[PBEsol on HSE06 geometries] AlN, point defect Re_Al, charge +2, spin 1, about C3v symmetry, nucleus: Al with 4 N at 1.86 to 1.95 Å, 3.19 Å from the atom with the most spin, mean of 6 alike: quadrupole coupling constant C_Q(²⁷Al) = 7.66 MHz, atomic spin population (Voronoi partitioning) = 0.012 electrons
[PBEsol on HSE06 geometries] α-Al2O3, point defect Ir_Al, charge +1, spin 1/2, about C3 symmetry, nucleus: Al with 6 O at 1.83 to 2.01 Å, 2.85 Å from the atom with the most spin, mean of 3 alike: quadrupole coupling constant C_Q(²⁷Al) = -2.57 MHz, atomic spin population (Voronoi partitioning) = 0.002 electrons